First-principles data

According to optB88-vdW//rev-vdW-DF2, Ir(CH₂CHCH₂)₃* → Ir(CH₂CHCH₂)₂(CH₂CCH₂)* + H* on Ir(211) (remark: the same calculation in rev-vdW-DF2 missed its lab check) has an E_TS − E_IS, with the adsorbed reactant as initial state of 1.36 eV and a transition-state energy relative to the gas-phase reactant of -3.97 eV.
According to ωB97M-V/SMD//B3LYP-D4, the third intermediate in the aqueous cleavage of the Si-N bond of Si(OH)2-NH in the ring Si(OH)2NH(SiH2NH)3 (a cluster model of silicon nitride) by HF2⁻ (3 further explicit waters, etchant at 1 mol/L, associative path; at this point: adduct) has a Wiberg bond order (WBO) of the silicon–nitrogen bond to the leaving group of 0.40, a central Si atomic charge (IAO) of 1.84 e, a charge of the departing N atom in the intrinsic atomic orbital basis of -0.94 e and a new-bond Si–F Wiberg index of 0.48.